We ran AM05 on orthorhombic ordered PbCdS1.5Te0.5 (Amm2) and found that its electron band mass is 0.39 mₑ.

We ran EAM (force field) on Ti3Co4Cu (R-3m) and found that its V/N is 13.5 Å^3/atom.